With LAK on r2SCAN geometries, we obtain for a Ga atom (bonded to 4 O at 1.79 to 1.87 Å) in low-density non-crystalline InGaZnO4 (mass density 4.75 g/cm³) (non-defective cell, melt-quench realization 4) (remark: such values missed their lab check; a learned potential made the glass; the sign means little, as η is near 1) a ⁷¹Ga C_Q of -16.9 MHz.